DFT results

compound; symmetry; functional; superconducting temperature by anisotropic Eliashberg theory in r2SCAN [K]
cubic RuBe4Al; F-43m; anisotropic Eliashberg theory in r2SCAN; 0.6
tetragonal VMo4GeB2; I4/mcm; anisotropic Eliashberg theory in r2SCAN; 2.6
hexagonal Sc2VMoC4; P63/mmc; anisotropic Eliashberg theory in r2SCAN; 10.9
Ra7BaPd2Te2; P-3m1; anisotropic Eliashberg theory in r2SCAN; 0.0
trigonal Pd3Bi5Te; P3m1; anisotropic Eliashberg theory in r2SCAN; 0.4
tetragonal TaNiPt2; I4/mmm; anisotropic Eliashberg theory in r2SCAN; 0.0
Ta2V3Ge; R-3m; anisotropic Eliashberg theory in r2SCAN; 5.0
monoclinic Ti3VSi4; Pm; anisotropic Eliashberg theory in r2SCAN; 0.1
monoclinic Co3BeSi4; C2/m; anisotropic Eliashberg theory in r2SCAN; 2.5
tetragonal V5ReSi2; P-4m2; anisotropic Eliashberg theory in r2SCAN; 0.0
cubic MgAl2; Fd-3m; anisotropic Eliashberg theory in r2SCAN; 0.6
rhombohedral ScHf3N4; R-3m; anisotropic Eliashberg theory in r2SCAN; 7.8
tetragonal Zr2Nb5Pb; P4/mmm; anisotropic Eliashberg theory in r2SCAN; 9.3
orthorhombic Y2PaRu2; Immm; anisotropic Eliashberg theory in r2SCAN; 6.4
orthorhombic beryllium diboride; Cmcm; anisotropic Eliashberg theory in r2SCAN; 0.0
trigonal In3S4; P3m1; anisotropic Eliashberg theory in r2SCAN; 0.5